{"compound": "BeSiAsP", "space_group": "No. 9", "system": "element: Be, hole: whole", "method": "r2SCAN, with a whole hole", "Be K-edge energy at the first inflection point (full core hole) [eV]": 113.9, "position of the lowest-energy peak in the beryllium K-edge X-ray absorption spectrum calculated with a full 1s core hole [eV]": 115.7, "full-core-hole (FCH) Be 1s photoabsorption cross section at the lowest-energy peak [Mb]": 5.490, "photon energy of the most intense Be 1s NEXAFS resonance with a full core hole [eV]": 115.7}